Cu(111) (clean) vs. a-SiO2 (4.1 OH nm⁻²), initial uptake of Hf(NO3)4 after the inhibitor acetic acid (100 Pa; a full layer wherever it stays), partial pressure of the precursor: 10 Pa by transition-state theory on r2SCAN+rVV10 (no better than guessing on published processes) (remark: this method missed its lab check on sticking probabilities; first steps on ideal surfaces, not a film's selectivity; one patch of a glass that a learned potential made; the limits are for a further step that takes 1 s or no time; the slab has a lower form; this approach missed its lab check on selectivity; uptake on Cu(111) is rough) → lower bound on log10 of the ratio of uptake rates, Cu(111) to SiO2, at 150 °C -6.2, upper limit of log10(R_Cu(111)/R_SiO2) for uptake at 150 °C 2.9